DFT results

adsorbed F atom on O-precovered Ru(0001), O precoverage 13.8 × 10¹⁴ cm⁻², 1.02 nm² cell by optB88-vdW//rev-vdW-DF2 (remark: the same calculation in rev-vdW-DF2 missed its lab check on clean surfaces) → adsorption energy (negative if bound) -2.73 eV, change in adsorption energy from the clean surface (positive if weaker) 1.52 eV